compound, space group, functional, result
Cs₂AgYBr₆, Fm3̄m, r2SCAN+rVV10, E_form -1.82 eV/atom
alpha-Ti(HPO₄)₂·H₂O, -, r2SCAN+rVV10, valence band DOS mass 9.2 m₀; effective density of states in the valence band at 300 K 7e+20 cm^-3; splitting of the top two valence bands 0.00 eV
Ag2F3, R-3c, r2SCAN meta-GGA, CIE 1976 lightness 26; a* (CIELAB colour) 25; CIE 1976 b* coordinate 12; CIELAB chroma C* 28
Ce₃N₄, R3̄m, r2SCAN meta-GGA, effective mass of holes in the a–b plane 0.98 m₀
Na₂Sr₂MoO₆, C2/m, r2SCAN shifted to the HSE06 gap, "refractive index n for 589 nm light polarised at 5° to the c axis 1.90; refractive index (589 nm, nearly ⊥ bc plane) 1.98; real part of the refractive index for E ∥ b at 589 nm 2.03"
Ti₂MoAl, P4/mmm, r2SCAN meta-GGA, optical absorption per unit volume of a small spherical particle in water between 400 and 700 nm 9.8 μm²/μm³; optical absorption per unit volume of a small spherical particle in water between 700 and 1350 nm 4.1 μm²/μm³
LaY3Te4, Cmmm, r2SCAN+rVV10, wavelength of the dip in R(λ) 470 nm; reflectivity at the dip 8 %
HgPuI₃, P1̄, r2SCAN+rVV10, [111̄] hole mass 1.1 m₀; effective hole mass 12° away from the [111] direction 10 m₀; effective hole mass 4° away from the [11̄0] direction 23 m₀
Ra₂CrTaO₆, Fm3̄m, r2SCAN+U shifted to the HSE06 gap, photon energy at which the direct absorption coefficient reaches 10 μm⁻¹ 5.32 eV; direct absorption coefficient at 589 nm 0.00 per μm; ideal solar cell efficiency for a 0.5 μm thick absorber with direct absorption only 0.0 %
CaZn(SO₄)₂, C2/m, r2SCAN meta-GGA, closest S–O contact distance 1.46 angstrom; closest Zn–O contact distance 2.00 angstrom; closest Ca–O contact distance 2.36 angstrom
C₁₅H₁₄N₂O₂, P1̄, r2SCAN+rVV10, average Bader charge of C 0.15 e; average Bader charge of H 0.13 e; average Bader charge of O -1.02 e; average Bader charge of N -0.98 e
Cs₂YP₂S₇, C2, r2SCAN+rVV10, hole effective mass along [010] 0.83 m₀; effective hole mass 19° away from the [101] direction 1.2 m₀; effective hole mass 23° away from the [101̄] direction 5.4 m₀
NiV₂(PO₄)₃, P1̄, r2SCAN+U, Ni 3d electron count per atom (filled states) 8.2; occupied Ni 3d band centre relative to the VBM -4.65 eV; V 3d electron count per atom (filled states) 3.0; occupied V 3d band centre relative to the VBM -3.57 eV; P 3p electron count per atom (filled states) 1.0; occupied P 3p band centre relative to the VBM -7.08 eV
PrBi, Fm-3m, r2SCAN+rVV10, optical reflectivity R at 450 nm 41 %; optical reflectivity R at 550 nm 40 %; optical reflectivity R at 633 nm 40 %; optical reflectivity R at 650 nm 40 %
FeIr3Al2, P4/mmm, r2SCAN meta-GGA, C11 388 GPa; C12 172 GPa; C13 195 GPa; C33 370 GPa; C44 148 GPa; C66 150 GPa
UNpO₄, R3̄m, r2SCAN+U, m_e* 4.00 m₀